First-principles data

1. tetragonal Na2ZnGaH2 (space group #99): r²SCAN formation energy -0.08 eV per atom